LiSrBO3 (P21/c), Ga substituting for B, 1 in 4
functional: hybrid DFT (HSE06)
substitution energy E_sub: 3.89 eV

YAuAl (Pnma), Ga substituting for Au, 1 in 8
functional: PET-OMat-S (machine-learned potential)
substitution energy E_sub: 0.68 eV

Ta₃MoS₆Se₂ (Imm2), antimony-for-sulfur substitution (site 2 of 3), 1 in 12
functional: DFT (LDA)
remark: doubtful: it includes the strain energy of another functional's geometry
substitution energy E_sub: 2.45 eV

Ir₄CuAl₅ (P4/mmm), gold-for-copper substitution, 1 in 4
functional: PET-OMat-S (machine-learned potential)
substitution energy E_sub: 0.01 eV

InGa₃P₃Sb (Pmm2), germanium-for-antimony substitution, 1 in 4
functional: DFT (LDA)
remark: doubtful: it includes the strain energy of another functional's geometry
substitution energy E_sub: 0.01 eV

Cu₂ZnSiSTe₃ (Cm), gallium-for-zinc substitution, 1 in 4
functional: hybrid DFT (HSE06)
substitution energy E_sub: 1.19 eV

orthorhombic SiSe₂, ruthenium-for-silicon substitution, 1 in 12
functional: DFT (PBEsol)
remark: doubtful: it includes the strain energy of another functional's geometry
substitution energy E_sub: 2.37 eV

Cd₂HgS₂Se (Imm2), phosphorus-for-selenium substitution, 1 in 5
functional: r²SCAN+D3(BJ)
remark: doubtful: it includes the strain energy of another functional's geometry
substitution energy E_sub: 1.94 eV

MgCdZn2S4 (P3m1), Ag substituting for Cd, 1 in 4
functional: DFT (r2SCAN)
substitution energy E_sub: 2.02 eV

1T-VSe₂ (P-3m1), sulfur-for-selenium substitution, 1 in 18
functional: r²SCAN+D3(BJ)
remark: doubtful: the cells may differ in a second way, such as a distortion that only some of them made, so their differences needn't come from the stated change
substitution energy E_sub: -0.50 eV

TaSn₄S₆Se₄ (P3m1), antimony-for-tin substitution (site 2 of 4), 1 in 12
functional: MACE-MPA-0 (machine-learned potential)
remark: doubtful: it includes the strain energy of another functional's geometry
substitution energy E_sub: 0.85 eV

BaZrO₃ (I4/mcm), yttrium-for-barium substitution, 1 in 8
functional: r²SCAN+D3(BJ)
substitution energy E_sub: 1.69 eV

L12 TaRh₃ (Pm-3m), antimony-for-rhodium substitution, 1 in 24
functional: DFT (r2SCAN)
substitution energy E_sub: 0.64 eV

La₆Ru₂Zn (C2/m), aluminum-for-zinc substitution, 1 in 4
functional: DFT (r2SCAN)
substitution energy E_sub: -0.07 eV

stibnite Sb₂S₃ (Pnma), palladium-for-antimony substitution (5-fold site), 1 in 16
functional: rVV10
substitution energy E_sub: 1.14 eV

CrB-type ScSi (Cmcm), Hf substituting for Sc, 1 in 14
functional: MACE-MPA-0 (machine-learned potential)
substitution energy E_sub: 0.06 eV